Calculated properties

Formula  Space group  Case  Method  Result
Co₃PdNi₂ intermetallic  #123  (101) surface, 7.3 Å thick layer  PBEsol  avg. NN distance rNN 2.375 Å; distance between the top and bottom atomic planes of the slab 6.160 Å; minimum interatomic distance 2.299 Å
InSbSe3  Cmc21  sheet, 1 layer  HSE06+D3  avg. NN distance rNN 2.707 Å; vertical distance between the top and bottom atoms 6.895 Å; a-axis length 3.918 Å; b lattice parameter 6.867 Å
lanthanum copper zinc silicide La₂CuZnSi₂  #187  (112̄0) surface, 6.2 Å thick layer  r2SCAN  avg. NN distance rNN 2.593 Å; distance between the top and bottom atomic planes of the slab 4.280 Å; minimum interatomic distance 2.308 Å
calcium zinc germanide CaZnGe  #194  (112̄0) surface, 6.4 Å thick layer  r2SCAN  avg. NN distance rNN 2.633 Å; distance between the top and bottom atomic planes of the slab 4.661 Å; minimum interatomic distance 2.390 Å
RuCu intermetallic  #187  (112̄0) surface, 3.9 Å thick layer  r2SCAN  avg. NN distance rNN 2.428 Å; distance between the top and bottom atomic planes of the slab 2.439 Å; minimum interatomic distance 2.316 Å
LaIr  P63/mmc  (10-10) surface, 7.7 Å film  r2SCAN  avg. NN distance rNN 2.816 Å; distance between the top and bottom atomic planes of the slab 5.986 Å; minimum interatomic distance 2.713 Å
RhCu₂ intermetallic  #164  (0001) surface, 6.3 Å thick layer  r2SCAN  avg. NN distance rNN 2.610 Å; distance between the top and bottom atomic planes of the slab 4.255 Å; minimum interatomic distance 2.610 Å
PtAgBi2  P-3m1  (11-20) surface, 8.9 Å film  r2SCAN  avg. NN distance rNN 2.781 Å; distance between the top and bottom atomic planes of the slab 6.857 Å; minimum interatomic distance 2.733 Å